Computed values

We ran DFT-r2SCAN on Ti4C2GeCd (space group P-6m2) and found that its enthalpy of formation is -0.80 eV per atom.

We ran DFT-r2SCAN on WKCsO₂F₄ (space group No. 8) and found that its enthalpy of formation is -2.75 eV per atom.

We ran DFT-r2SCAN on Al₂InAsP₂ (space group No. 156) and found that its enthalpy of formation is -0.58 eV per atom.

We ran DFT-HSE06 on Cs2TeS2 (space group Cmc21) and found that its enthalpy of formation is -0.91 eV per atom.

We ran PET-MAD-S 1.6 (machine-learned potential) on Cu₂SiSe₂Te (space group No. 44) and found that its enthalpy of formation is -0.28 eV per atom.

We ran PET-OMat-S+D3(BJ) (machine-learned potential) on Ba3Mg2Cu2As4 (space group P-3m1) and found that its enthalpy of formation is -0.80 eV per atom.

We ran DFT (LDA) on Au3VTe4 (space group P-43m) and found that its enthalpy of formation is -0.13 eV per atom.

When W₃Ta₂Nb (space group No. 164) is calculated with DFT-r2SCAN, the enthalpy of formation is -0.06 eV per atom.

When CdTlFBr₂ (space group No. 11) is calculated with DFT-r2SCAN (remark: doubtful: it includes the strain energy of another functional's geometry), the enthalpy of formation is -1.50 eV per atom.

We ran mBEEF on ZnHf₂N (space group No. 166) and found that its enthalpy of formation is -1.01 eV per atom.

We ran optB86b-vdW on CdPb₃STe₃ (space group No. 38) (remark: doubtful: it includes the strain energy of another functional's geometry) and found that its enthalpy of formation is -0.41 eV per atom.

When CuBO₂ (space group No. 122) is calculated with MS0, the enthalpy of formation is -1.51 eV per atom.

We ran PET-OMat-S (machine-learned potential) on ordered Ta₀.₅Nb₀.₅N (space group No. 38) and found that its enthalpy of formation is -1.09 eV per atom.

We ran DFT (LDA) on Rb4HClBr2 (space group P2/m) (remark: doubtful: it includes the strain energy of another functional's geometry) and found that its enthalpy of formation is -1.55 eV per atom.

We ran DFT-r2SCAN on Al₄CuIr (space group No. 12) and found that its enthalpy of formation is -0.43 eV per atom.

When Sn2InN (space group R3m) is calculated with DFT-HSE06, the enthalpy of formation is 0.39 eV per atom.

We ran r²SCAN+D3(BJ)-ATM on PtCa₂O₄ (space group No. 65) and found that its enthalpy of formation is -2.24 eV per atom.

When ordered Cd₀.₆Hg₀.₄S₀.₂Te₀.₈ (space group No. 160) is calculated with DFT-r2SCAN, the enthalpy of formation is -0.43 eV per atom.

When In2Ga3BSb6 (space group Pmm2) is calculated with DFT-HSE06 (remark: doubtful: it includes the strain energy of another functional's geometry), the enthalpy of formation is -0.03 eV per atom.

We ran TM on Ga₂ZnSe₄ (space group No. 111) and found that its enthalpy of formation is -0.61 eV per atom.

We ran r²SCAN+SOC on Al₃RhPtRu (space group No. 38) and found that its enthalpy of formation is -0.77 eV per atom.

When BiIn₂SbTe₄ (space group No. 10) is calculated with DFT-PBEsol, the enthalpy of formation is -0.20 eV per atom.

When Al₂BP₃ (space group No. 119) is calculated with DFT-PBEsol, the enthalpy of formation is -0.31 eV per atom.

We ran DFT-PBEsol on Bi₃Cd₂Mg₂Cs (space group No. 99) and found that its enthalpy of formation is -0.24 eV per atom.

When AlNi (space group No. 12) is calculated with DFT-PBEsol, the enthalpy of formation is -0.60 eV per atom. When AlNi (Pm-3m) is measured, the formation enthalpy is -121 kJ/mol.

When MgGe₂S₂Se (space group No. 71) is calculated with LAK, the enthalpy of formation is -0.51 eV per atom.

When SnZr₂ (space group No. 139) is calculated with DFT-HSE06, the enthalpy of formation is -0.50 eV per atom.

When InGeBiS (space group P3m1) is calculated with PET-OMAD-S+D3(BJ) (machine-learned potential), the enthalpy of formation is -0.17 eV per atom.

When Hg₃SSeTe (space group No. 44) is calculated with DFT (LDA), the enthalpy of formation is -0.19 eV per atom.

When PbSbO2F (space group P21/m) is calculated with DFT (LDA) (remark: doubtful: it includes the strain energy of another functional's geometry), the enthalpy of formation is -1.83 eV per atom.

We ran DFT-PBEsol on PtTiSi (space group No. 189) and found that its enthalpy of formation is -1.03 eV per atom.

When CdLiKTe₂ (space group No. 156) is calculated with DFT (LDA) (remark: doubtful: it includes the strain energy of another functional's geometry), the enthalpy of formation is -0.81 eV per atom.